DFT results

β′-Mg$_{9}$Si$_{5}$, Mo$_{Mg}$ (11-fold site), 1/18 substitution | r2SCAN meta-GGA | density of states within about 0.4 eV of the Fermi level: 0.250 states/eV per atom
monoclinic CaFeGe$_{2}$O$_{6}$ (space group No. 15) | r2SCAN meta-GGA | calculated band gap: 0.00 eV
CdGePAs (space group Cc), Si substituting for P, 1 in 8 | AM05 (remark: doubtful: it includes the strain energy of another functional's geometry) | substitution energy: 1.26 eV
tetragonal LaAu$_{2}$Ag$_{2}$ (space group No. 139), (101) face, 11.5 Å slab | DFT-LDA (remark: doubtful: it includes the strain energy of another functional's geometry) | surface energy: 1.28 J/m2
monoclinic Ge$_{2}$SSe (space group No. 14) | rev-vdW-DF2 | mean spacing of the layers: 5.405 Å
geikielite (magnesium metatitanate), In$_{Ti}$, 1/8 substitution | DFT-LDA | net spin moment of the cell: 1 μB | largest spin moment on one atom: 0.159 μB
rhombohedral Ca$_{4}$Ag$_{3}$Ge (space group No. 166), neutral B$_{i}$, 32-atom host supercell, chemical potentials taken from the elemental phases | HSE06 hybrid DFT (remark: doubtful: it includes the strain energy of another functional's geometry) | formation energy: 2.19 eV
RhAu4 (space group I4/m), (110) surface, 13.5 Å film | HSEsol | density of states within about 0.2 eV of the Fermi level: 0.490 states/eV per atom